Calculated properties

clean InN(000$\bar{1}$) with a 2×2 In-adatom reconstruction, reaction Ga(C2H5)3(g) → Ga(C2H5)2* + C2H5* (dissociative adsorption; Ga(C2H5)2 goes to the N rest atom and C2H5 to the In adatom) at an adatom and the nearest rest atom (bare In and bare N), periodic surface cell, 1.30 nm²; rev-vdW-DF2//r2SCAN+rVV10 (remark: r2SCAN+rVV10 missed its lab check on barriers; a barrierless path may exist; a lower path may exist); E$_a$ from the adsorbed state: 0.03 eV; E$_{TS}$ relative to separated reactants: -1.97 eV; backward reaction barrier: 1.02 eV
gas-phase TS for protolytic formation of PtH$_2$(CO)$_2$ from PtHCl(CO)$_2$ and H$_2$ with release of HCl, reaction path with 2S+1 = 1; ωB97X-D3(BJ); interatomic distance R(H-Cl) of the incipient bond: 1.80 angstrom; Mayer bond order of the incipient H···Cl bond: 0.26
Ge–H bond-breaking reaction in the aqueous acid hydrolysis of GeH$_3$-H by H$_3$O⁺, direct reaction in 1 M etchant without forming an adduct, 3 extra explicit solvent waters; ωB97M-V/C-PCM//B3LYP-D4 (remark: this method missed its lab check); relative Gibbs energy of the pre-reactive complex (25 °C, separated reactants as zero): 45.6 kJ/mol; Gibbs energy of activation Δ‡G from separated reactants (germanium–oxygen bond formation, germanium–hydrogen bond cleavage and 2 hydrogen transfers, T = 25 °C): 147.5 kJ/mol; ΔG$_{PC}$ relative to isolated reactants (T = 25 °C): 28.3 kJ/mol
α-Al$_2$O$_3$(0001) slab with a fluorinated surface holding 15.3 F per nm², ligand transfer F* + AlCl2(CH3) → Cl* + AlFCl(CH3), which hands Cl to a top Al atom (originally bonded to 3 O and 3 F), 1.37 nm^2 surface supercell; RPBE//r2SCAN+rVV10 (remark: not checked against measurements; a surface atom is also pulled from its site); reaction energy from the separated reactants to the adsorbed products, before desorption: 1.02 eV
the intermediate in the aqueous cleavage of the Ge-Ge bond of Ge(GeH3)2(OH)-GeH3 (a cluster model of germanium) by F⁻ with NH4⁺, 3 further explicit waters, etchant at 1 mol/L, its parts already together, direct path with no adduct; at this point: with the bond broken and a new group on the center; B3LYP-D4/C-PCM; Ge–Ge distance to the leaving group: 4.341 angstrom; Ge–F distance to the incoming group: 1.865 angstrom; ∠(new bond, bond to LG): 91 degrees
α-cristobalite SiO2(101) with 4.9 single silanols per nm², band of the N-C stretch of CH3 bonded to N (one mode per cell) at the reacting site after the step O-HfCl3* + MeNH2 → O-HfCl2(NHMe)* + HCl (earlier: HfCl4 binds at O-H and loses Cl as HCl), 1.6 nm² cell; rev-vdW-DF2 (remark: not checked against measurements; the product may have lower forms); per-cell infrared absorption intensity for light polarized normal to the surface: 64 km/mol
monoclinic zirconia (P2$_1$/c), N atom occupying an O lattice site next to a Mg atom occupying a Zr lattice site, energetically preferred configuration in each charge state; DFT-HSE06 (remark: not checked against measurements); relaxation volume ΔV$_{rel}$ of the 0 charge state: 0.1 Å^3
monoclinic hafnium oxide (P2$_1$/c), interstitial Ni, total magnetization (μB): 0 for q = 0, 1 for q = -1; DD-r2SCAN + one-dimensional multiphonon theory with HSE06 coupling (remark: a lower electronic state was found; one charge is never the lowest (negative U); from an extrapolated curve; such values missed their lab check badly, and real capture can be far faster); direct multiphonon electron capture cross-section at 300 K, charge state 0: 2.6e-14 cm²
reactant complex of the gas-phase reaction MoO2(acac)2 + C6H5OH → MoO2(OC6H5)(acac) + Hacac, singlet; second reactant: a molecular model of a phenolic hydroxyl; surface modeled: an oxidised carbon mask, or a resist; Hacac: acetylacetone (enol), acac: acetylacetonate; PW6B95-D3(BJ)//ωB97X-D3(BJ) (remark: not checked against measurements); ΔH_298 with respect to the isolated reactants: -51.3 kJ/mol
reaction Ru(C2H5)Cp(CO)2* → Ru(C2H5)Cp(CO)* + CO* on Ru(10-15) precovered with 8.9 NH per nm², cell cross-section 1.69 nm^2; harmonic transition-state theory on optB88-vdW//rev-vdW-DF2 (remark: the same calculation in rev-vdW-DF2 missed its lab check on clean surfaces' barriers; may be too fast, as any rise to the separated fragments isn't counted); log10 of the rate constant of the forward reaction in s⁻¹ at 200 °C: 9.7; log10 of the rate constant of the forward reaction in s⁻¹ at 300 °C: 10.4; log10 of the rate constant of the forward reaction in s⁻¹ at 400 °C: 10.9; log10 of the probability of reaction per impinging gas molecule at 300 °C, provided the layer does not block it: 0.0
the reaction HCHO* → HCO* + H* on Mo(110) precovered with 2.3 (EtCp) per nm², 1.75 nm² cell; optB88-vdW//rev-vdW-DF2 (remark: the same calculation in rev-vdW-DF2 missed its lab check on clean surfaces' barriers); activation energy from the adsorbed reactant: 0.71 eV; reverse reaction barrier with respect to separately adsorbed products: 1.05 eV
MoC (P-6m2), Sn migration by the vacancy mechanism, on Mo's site, paired with a vacancy of Mo, rich limits set by the pure elements or spontaneous vacancies, ignoring other compounds; RPBE on r2SCAN geometries (remark: the same calculation in r2SCAN missed its lab check; diffusion in real samples may be far faster); E$_a$ for diffusion, equilibrium c$_v$, Mo-rich: 8.14 eV; E$_a$ for diffusion, equilibrium c$_v$, C-rich: 7.78 eV
3C-silicon carbide, Be atom occupying a Si lattice site, 3C polytype, charge 0, spin 1, about C2v symmetry, nucleus: C with 4 Si at 1.89 to 1.90 Å, 3.0 Å from the atom with the most spin, mean of 2 alike; DFT-HSE06; A$_{iso}$(¹³C): 5.52 MHz; dipolar part of the ¹³C hyperfine interaction, (A∥ − A$_{iso}$)/2: 2.74 MHz; Voronoi spin population of the atom: 0.049 electrons; s-projected spin magnetization within the atom's PAW sphere: 0.003 electrons; l = 1 component of the spin population in the atom's PAW sphere: 0.029 electrons
β-phase Si$_3$N$_4$ (0001) surface functionalized with OH at 6.0 groups/nm² and NH at 6.0 groups/nm², etch step (*N)SiF3 + HF(g) + HF(g) → *NH + HF(g) + SiF4(g) (HF breaking the last Si-N back bond, with a second HF as the proton's relay; once the site has reacted with 2 HF), supercell cross-section 1.50 nm²; HSE06-D3(BJ)//r2SCAN+rVV10 (remark: r2SCAN+rVV10 missed its lab check on barriers; the adsorbed state has already changed a bond; the surface is metastable, as it has a lower form); E$_a$ (from the adsorbed state): 1.66 eV
bare Co(0001) slab, surface Co atom (bonded to 9 Co, and to P of the adsorbate; level with the adsorbate-free surface's top heavy atom; one of 3 alike) beside reacted PCl3 (split into P (on Co) and 3 × Cl (on Co)), surface coverage 1.19 nm⁻²; PBEsol ΔSCF on r2SCAN+rVV10 geometries (remark: its lab check passed, but had no case like this; its calibration, in a metal, may not carry over; other products may be lower; about the mean of a spin-split line); binding energy of the Co 2p3/2 photoemission line (zero at the Fermi level, calibrated using one measured line): 778.27 eV
substrate-free Hf$_{0.5}$Zr$_{0.5}$O$_2$ film with a thickness of 6 cation layers, cut parallel to the (001) plane of the polar Pca21 crystal, c-axis polar, Hf and Zr planes alternating, (1×2) cell, 2 OH⁻ adsorbed at the positive polar face and 2 H⁺ at the negative polar face, 2 Dy substituted for Hf and 1 O vacancy in each 53 Å² cell, dopants in the first cation layer of the positive polar face; r2SCAN on r2SCAN+rVV10 geometries (remark: not checked against measurements; includes a lasting rearrangement of the host; sensitive to the arrangement of H); doping-induced shift of the vacuum level at the positive polar face relative to that at the negative polar face: -0.19 eV
indium aluminum phosphide InAlP$_2$ (P$\bar{4}$m2), interstitial B, μ$_i$ = μ$_i$(pure element) for every species; r2SCAN with HSE06 band edges (remark: a lower state may be missing; not checked against measurements); formation energy with the Fermi level at midgap: 3.63 eV; defect charge state q (E$_F$ at midgap): 1 e
Cu (copper) (Fm$\bar{3}$m), bound vacancy–bromine pair, nearest neighbors of Br: 12 Cu; PBEsol on rescaled r2SCAN geometries (remark: not checked against measurements; the small cell strains the interstitial, raising its energy); E$_b$ of interstitial Br to the vacancy (no ZPE, E$_b$ > 0 for attraction): 4.65 eV; E$_b$(Br–vacancy) for interstitial Br (positive = bound, incl. r²SCAN ZPE): 4.66 eV
bare bixbyite Sc$_2$O$_3$(111) surface, ligand transfer O* + SF4 → O-SF3* + F*, which hands F to a top Sc atom (originally bonded to 5 O), 1.67 nm^2 surface supercell; rev-vdW-DF2//r2SCAN+rVV10 (remark: not checked against measurements; a barrierless path may exist; the ligand ends on another atom); E$_a$ from the adsorbed state: 0.05 eV; transition state energy with respect to the separated reactants: -0.88 eV; backward reaction barrier: 0.77 eV
polar orthorhombic (Pca21) Hf0.5Zr0.5O2 with Al on 12.5% of the cation sites and Mo on 6.25% of the cation sites, stress-free, one quasi-random Hf13Zr13Al4Mo2O64 cell, lowest unconstrained path found for polarization reversal in 32 formula units; r2SCAN+rVV10 (remark: not checked against measurements; the saddle is unconfirmed); polarisation switching barrier: 3.0 meV per formula unit
wurtzite AlN with 4.17% Be and 4.17% Ti on the cation sublattice, zero pressure, single Al$_{44}$Be$_2$Ti$_2$N$_{48}$ SQS realization, uniform (no nucleation or domain walls) switching through the layered hexagonal structure; DFT (LDA) (remark: the same calculation in r2SCAN+rVV10 missed its lab check; real films switch at far lower fields); intrinsic switching field from the maximum slope of the energy path, forward: 23.8 MV/cm; intrinsic coercive field from max. dE/dP along the path, backward switching: 23.3 MV/cm
amorphous indium gallium zinc oxide with an atomic ratio of In:Ga:Zn = 5:1:3, O atom (neighbours In at 2.10 Å (which has 5 O), In at 2.13 Å (6 O), In at 2.17 Å (6 O), In at 2.55 Å (6 O)), no defects, quench #5, broadening = 1 eV, energy calibrated to expt. ZnO peak; r2SCAN with half a core hole (remark: not checked against measurements; a learned potential made the glass); peak absorption cross section at the oxygen K edge (1st peak out of 3): 1.11 Mb; cross section at the 2nd of 3 maxima in the O K-edge NEXAFS: 0.99 Mb; O K-edge NEXAFS cross section at the 3rd of 3 maxima: 0.49 Mb
V$_2$AlC (vanadium aluminum carbide) (P6$_3$/mmc), Ge atom occupying an Al lattice site; optB86b-vdW on r2SCAN geometries (remark: not checked against measurements); solution energy of Ge relative to bulk Ge and bulk Al: 0.01 eV
activated complex of the insertion Nb(CH$_3$)$_3$Cl$_2$(g) + SiCl$_2$(g) → Nb(SiCl$_2$CH$_3$)(CH$_3$)$_2$Cl$_2$(g), reaction path with 2S+1 = 1; ωB97X-D3(BJ); interatomic distance R(Nb-C) of the cleaving bond: 2.15 angstrom; Nb-C Mayer bond order (breaking bond): 1.10; interatomic distance R(Nb-Si) of the incipient bond: 3.99 angstrom; Mayer bond order of the incipient Nb···Si bond: 0.03; interatomic distance R(Si-C) of the incipient bond: 3.53 angstrom; Mayer bond order of the incipient Si···C bond: 0.00